Simulation summary

We ran ωB97M-V//ωB97X-D3(BJ) on gas-phase elimination of atomic iodine from SiHClI⁺ yielding SiHCl⁺ (remark: not checked against measurements) and found that its dissociation energy (T = 0 K) is 3.35 eV. We ran ωB97M-V//ωB97X-D3(BJ) on the Cl⁻ + HfF2 dissociation channel of isolated HfF2Cl⁻ (remark: not checked against measurements; the spin-orbit correction may lower a closed shell slightly too much) and found that its dissociation energy (T = 0 K) is 2.70 eV. When the gas-phase dissociation IrCp(PH3)⁺ → Ir(PH3)⁺ + Cp is calculated with ωB97M-V//ωB97X-D3(BJ) (remark: not checked against measurements), the dissociation energy (T = 0 K) is 4.34 eV. We ran ωB97M-V//ωB97X-D3(BJ) on the gas-phase dissociation PHMe⁺ → PMe + H⁺ (remark: not checked against measurements) and found that its dissociation energy (T = 0 K) is 8.14 eV. We ran ωB97M-V//ωB97X-D3(BJ) on the gas-phase dissociation Ru(allyl)Br(CO)⁺ → Ru(allyl)Br + CO⁺ (remark: not checked against measurements) and found that its dissociation energy (T = 0 K) is 7.86 eV. We ran ωB97M-V//ωB97X-D3(BJ) on the gas-phase dissociation HfCl(OMe)3⁺ → HfCl(OMe)2 + OCH3⁺ (rearranged) (remark: not checked against measurements) and found that its dissociation energy (T = 0 K) is 2.75 eV. We ran ωB97M-V//ωB97X-D3(BJ) on the gas-phase dissociation ReO2(NMe2)⁺ → ReO(NMe2)⁺ + O (remark: not checked against measurements) and found that its dissociation energy (T = 0 K) is 6.12 eV. We ran ωB97M-V//ωB97X-D3(BJ) on the gas-phase dissociation WF5(NHMe)⁺ → WF4(NHMe)⁺ + F (remark: not checked against measurements; the ion is at best metastable) and found that its dissociation energy (T = 0 K) is 3.03 eV. We ran ωB97M-V//ωB97X-D3(BJ) on the reaction TaOCl2⁺(g) → TaOCl(g) + Cl⁺(g) (remark: not checked against measurements; a ground state's spin is unsure; spin-contaminated; lacks the spin-orbit correction) and found that its dissociation energy (T = 0 K) is 9.57 eV. When OH⁻ loss from GeH2(OH)⁻ to form GeH2 in the gas phase is calculated with ωB97M-V//ωB97X-D3(BJ) (remark: not checked against measurements), the dissociation energy (T = 0 K) is 3.09 eV. We ran ωB97M-V//ωB97X-D3(BJ) on the gas-phase dissociation TiF4(thf)⁻ → TiF3(thf) + F⁻ (thf: tetrahydrofuran) (remark: not checked against measurements) and found that its dissociation energy (T = 0 K) is 3.24 eV. We ran ωB97M-V//ωB97X-D3(BJ) on the gas-phase dissociation GaH3⁺ (in loosely held pieces) → GaH2⁺ + H (remark: not checked against measurements) and found that its dissociation energy (T = 0 K) is 0.12 eV. We ran ωB97M-V//ωB97X-D3(BJ) on the reaction ZnF(OH)⁺(g) → Zn(OH)(g) + F⁺(g) (remark: not checked against measurements) and found that its dissociation energy (T = 0 K) is 11.32 eV. We ran ωB97M-V//ωB97X-D3(BJ) on the gas-phase dissociation ZrCl(OMe)3⁺ → Zr(OMe)3⁺ + Cl (remark: not checked against measurements) and found that its dissociation energy (T = 0 K) is 1.62 eV. When the gas-phase dissociation Zr(OMe)2⁺ → Zr(OMe)⁺ + OCH3 is calculated with ωB97M-V//ωB97X-D3(BJ) (remark: not checked against measurements), the dissociation energy (T = 0 K) is 5.09 eV. We ran ωB97M-V//ωB97X-D3(BJ) on the gas-phase dissociation Ru(CO)3(py)⁻ → Ru(CO)2(py)⁻ + CO (py: pyridine) (remark: not checked against measurements) and found that its dissociation energy (T = 0 K) is 1.46 eV. We ran ωB97M-V//ωB97X-D3(BJ) on the gas-phase dissociation IrCl2(OH)⁺ → IrCl(OH) + Cl⁺ (remark: not checked against measurements) and found that its dissociation energy (T = 0 K) is 6.36 eV. We ran ωB97M-V//ωB97X-D3(BJ) on ZrF2Cl⁻ formation by gas-phase elimination of atomic F from ZrF3Cl⁻ (remark: not checked against measurements) and found that its dissociation energy (T = 0 K) is 6.35 eV. When TaF3(NH2)⁻ formation by gas-phase elimination of atomic F from TaF4(NH2)⁻ is calculated with ωB97M-V//ωB97X-D3(BJ) (remark: not checked against measurements), the dissociation energy (T = 0 K) is 5.55 eV. We ran ωB97M-V//ωB97X-D3(BJ) on gas-phase elimination of atomic fluorine from InFI⁺ yielding InI⁺ (remark: not checked against measurements) and found that its dissociation energy (T = 0 K) is 3.62 eV. We ran ωB97M-V//ωB97X-D3(BJ) on the gas-phase dissociation SiMe2I2⁺ (rearranged) → SiMe2I⁺ + I (remark: not checked against measurements) and found that its dissociation energy (T = 0 K) is 1.00 eV. When the reaction SiH2(CO)⁺(g) → SiH(CO)(g) + H⁺(g) is calculated with ωB97M-V//ωB97X-D3(BJ) (remark: not checked against measurements), the dissociation energy (T = 0 K) is 7.94 eV. We ran ωB97M-V//ωB97X-D3(BJ) on the gas-phase dissociation GaH2(NHtBu)⁺ → GaH(NHtBu) + H⁺ (remark: not checked against measurements) and found that its dissociation energy (T = 0 K) is 8.79 eV. When Si(NCO)4⁺ → Si(NCO)3⁺ + NCO (gas phase) is calculated with ωB97M-V//ωB97X-D3(BJ) (remark: not checked against measurements), the dissociation energy (T = 0 K) is 1.59 eV. When the gas-phase dissociation SnMeI2⁻ → SnI2 + CH3⁻ is calculated with ωB97M-V//ωB97X-D3(BJ) (remark: not checked against measurements), the dissociation energy (T = 0 K) is 4.33 eV. When the CrI⁺ + I dissociation channel of the isolated, rearranged CrI2⁺ ion is calculated with ωB97M-V//ωB97X-D3(BJ) (remark: not checked against measurements; includes a large, rough spin-orbit shift), the dissociation energy (T = 0 K) is 1.35 eV. We ran ωB97M-V//ωB97X-D3(BJ) on the gas-phase dissociation c-C3F6O⁻ (rearranged) → C3F5O⁻ (SMILES FC(F)(F)[C]1OC1(F)F) + F (parent molecule: hexafluoropropylene oxide) (remark: not checked against measurements) and found that its dissociation energy (T = 0 K) is 4.18 eV. We ran ωB97M-V//ωB97X-D3(BJ) on the gas-phase dissociation AsMe2(SMe)⁺ → AsMe2 + SMe⁺ (remark: not checked against measurements) and found that its dissociation energy (T = 0 K) is 3.85 eV. When the Cl⁻ + AsClBr dissociation channel of isolated AsCl2Br⁻ is calculated with ωB97M-V//ωB97X-D3(BJ) (remark: not checked against measurements), the dissociation energy (T = 0 K) is 1.42 eV. We ran ωB97M-V//ωB97X-D3(BJ) on gas-phase elimination of atomic chlorine from HfCl2(NH2)⁺ yielding HfCl(NH2)⁺ (remark: not checked against measurements) and found that its dissociation energy (T = 0 K) is 5.04 eV. We ran ωB97M-V//ωB97X-D3(BJ) on the gas-phase dissociation BH2(CF3)⁻ → BH2⁻ + CF3 (remark: not checked against measurements; a ground state's spin is unsure) and found that its dissociation energy (T = 0 K) is 5.17 eV. We ran ωB97M-V//ωB97X-D3(BJ) on gas-phase elimination of atomic bromine from SiHBrI⁺ yielding SiHI⁺ (remark: not checked against measurements) and found that its dissociation energy (T = 0 K) is 3.84 eV.